DFT results

CaSb in P-62m, Cd dopant on a Sb site (Cd_Sb) (site 2 of 2), substituted fraction x = 1/18 by r2SCAN -> lattice constant a 8.366 Å, lattice constant c 6.505 Å, mean distance from the doped site to its 8 nearest neighbours 3.289 Å, change in volume per atom 0.588 %
CuScSrTe3(1 1 0) surface in Cmcm, 12.1-Å-thick slab by r2SCAN+rVV10 -> ionization potential 4.63 eV
F2HLi in P63/mmc, neutral vacancy on the Li sublattice (V_Li), 32-atom supercell by PBEsol -> net spin moment of the cell 0.999 μB, largest spin moment on one atom 0.124 μB
BaF5Y in P4/mmm, neutral vacancy on the Ba sublattice (V_Ba), 28-atom supercell, referenced to the pure elements by r2SCAN -> defect formation energy 14.77 eV
BaBiCdF in P4/nmm by r2SCAN+D3(BJ) -> hole mass (harmonic mean over directions) 0.285 m_e
In2Nb5(1 0 0) surface in C2/m, 9.9-Å-thick slab by WC -> work function 3.41 eV
Fe3Ir in Pmmn by r2SCAN (remark: doubtful: it relaxed to a cell whose proportions differ from the given one's by over 8%) -> net moment 2.37 μB per atom
ordered Ta0.75Nb0.25Ru3 in Im-3m by GAM -> volume 14.7 Å³ per atom
In5Al3P2As6 in Cm, Ge substituting for P (next to 2 Al and 2 In), 1 in 4 by r2SCAN -> calculated widest gap near the Fermi level 0.870 eV, calculated gap between filled and empty levels 0.000 eV
CaMgSn in Pnma, Cd dopant on a Mg site (Cd_Mg), Cd doping level: 12.5% by PBEsol -> density of states within about 0.4 eV of the Fermi level 0.201 states/eV per atom
Ga3AlAs2Sb2 in Cm by SevenNet-l3i5 (machine-learned potential) (remark: without LO-TO splitting) -> top optical phonon 315 cm⁻¹
hexagonal close-packed Ru(10-11) surface, 8.2-Å-thick slab by PET-OMat-S (machine-learned potential) -> surface energy 2.91 J/m²
SrPd2GaSi in P4/nmm, neutral Si vacancy, 40-atom cell, from the pure elements by r2SCAN+SOC (remark: doubtful: it includes the strain energy of another functional's geometry) -> defect formation energy 1.43 eV
Ca4Ir in I41/amd, Ru substituting for Ir, 1 in 6 by HSE06 -> density of states within about 0.4 eV of the Fermi level 0.481 states/eV per atom
NbRuZr3 in R3m by r2SCAN -> energy of formation -0.25 eV per atom
HfP2Sc2(1 0 0) surface in P4/mbm, 13.8-Å-thick slab by HSE12 -> density of states within about 0.2 eV of the Fermi level 0.472 states/eV per atom